First-principles data

Q: What does harmonic transition-state theory on RPBE//rev-vdW-DF2 give for the surface reaction MoO₂F₂_ads → MoOF₂_ads + O_ads on Mo(110) with 14.3 × 10¹⁴ cm⁻² of preadsorbed Al (1.12 nm² cell) (remark: may be too fast, as any rise to the separated fragments isn't counted)?
A: The log10 of the probability of reaction per surface impingement from the gas at 300 °C is 0.0.

Q: What does harmonic transition-state theory on r²SCAN+rVV10//rev-vdW-DF2 give for the bond-breaking step CH₃CH₂OH* → CH₂CH₂OH* + hydrogen adatom on ruthenium (0001) with a preadsorbed CH₂CHCHCH₂ density of 2.0 nm⁻² (1.02 nm² cell) (remark: the same calculation in rev-vdW-DF2 missed its lab check on clean surfaces' barriers; any barrier to entering the layer is left out)?
A: The log10 of the reactive uptake coefficient at 300 °C, excluding site blocking by the layer is -3.7.